Computed values

Calculations on monoclinic YAuOSe in P2$_1$, no. 4 with r²SCAN yield an electrons per atom (filled shells, Se 4p) of 4.6 and a band centre from the valence band top (filled shells, Se 4p) of -2.63 eV. With r²SCAN, we obtain for tetragonal Pd$_3$InAl$_2$ in P4/mmm, no. 123 an electrons per atom (filled shells, Pd 4d) of 9.4, a band centre from the Fermi level (filled shells, Pd 4d) of -3.88 eV, an electrons per atom (filled shells, In 5s) of 1.0, a band centre from the Fermi level (filled shells, In 5s) of -6.80 eV, an electrons per atom (filled shells, In 5p) of 2.1 and a band centre from the Fermi level (filled shells, In 5p) of -3.96 eV. With r2SCAN+rVV10, we obtain for triclinic C$_{13}$H$_{14}$BrNO in P-1, no. 2 an electrons per atom (filled shells, N 2p) of 3.7, a band centre from the valence band top (filled shells, N 2p) of -5.89 eV, an electrons per atom (filled shells, Br 4p) of 5.0 and a band centre from the valence band top (filled shells, Br 4p) of -2.92 eV. Calculations on monoclinic Pt$_8$Cu$_2$Sn in C2/m, no. 12 with r²SCAN yield an electrons per atom (filled shells, Pt 5d) of 9.0, a band centre from the Fermi level (filled shells, Pt 5d) of -3.34 eV, an electrons per atom (filled shells, Cu 3d) of 9.7, a band centre from the Fermi level (filled shells, Cu 3d) of -2.33 eV, an electrons per atom (filled shells, Sn 5s) of 1.3 and a band centre from the Fermi level (filled shells, Sn 5s) of -8.97 eV. With r²SCAN, we obtain for hexagonal Sc$_6$NiBi$_2$ in P-62m, no. 189 an electrons per atom (filled shells, Bi 6p) of 4.0 and a band centre from the Fermi level (filled shells, Bi 6p) of -3.32 eV. Calculations on monoclinic Mg$_6$PdAg$_5$ in P2/m, no. 10 with r²SCAN yield an electrons per atom (filled shells, Pd 4d) of 9.7, a band centre from the Fermi level (filled shells, Pd 4d) of -3.03 eV, an electrons per atom (filled shells, Ag 4d) of 9.9 and a band centre from the Fermi level (filled shells, Ag 4d) of -5.38 eV. With r²SCAN, we obtain for trigonal BiPtSe in P3m1, no. 156 an electrons per atom (filled shells, Bi 6s) of 1.9, a band centre from the Fermi level (filled shells, Bi 6s) of -10.69 eV, an electrons per atom (filled shells, Bi 6p) of 2.8, a band centre from the Fermi level (filled shells, Bi 6p) of -2.92 eV, an electrons per atom (filled shells, Pt 5d) of 8.9 and a band centre from the Fermi level (filled shells, Pt 5d) of -3.16 eV. Calculations on orthorhombic Ag$_2$BiO$_3$ in Pnn2, no. 34 with r²SCAN yield an electrons per atom (filled shells, O 2p) of 5.0 and a band centre from the valence band top (filled shells, O 2p) of -3.40 eV. With r2SCAN+rVV10, we obtain for Ba4CaPo5 in R-3m an electrons per atom (filled shells, Ba 5p) of 6.0, a band centre from the valence band top (filled shells, Ba 5p) of -13.00 eV, an electrons per atom (filled shells, Po 6p) of 5.4 and a band centre from the valence band top (filled shells, Po 6p) of -1.21 eV. With r²SCAN, we obtain for W3B2 in Immm an electrons per atom (filled shells, W 5d) of 4.9, a band centre from the Fermi level (filled shells, W 5d) of -3.58 eV, an electrons per atom (filled shells, B 2p) of 2.6 and a band centre from the Fermi level (filled shells, B 2p) of -5.29 eV. With r²SCAN, we obtain for Hf2Ni3Rh3 in Pmmm an electrons per atom (filled shells, Hf 5d) of 3.0, a band centre from the Fermi level (filled shells, Hf 5d) of -3.01 eV, an electrons per atom (filled shells, Ni 3d) of 8.8, a band centre from the Fermi level (filled shells, Ni 3d) of -1.87 eV, an electrons per atom (filled shells, Rh 4d) of 8.3 and a band centre from the Fermi level (filled shells, Rh 4d) of -2.73 eV. With r²SCAN, we obtain for tetragonal MgCo$_8$ in I4/mmm, no. 139 an electrons per atom (filled shells, Co 3d) of 7.8 and a band centre from the Fermi level (filled shells, Co 3d) of -2.75 eV.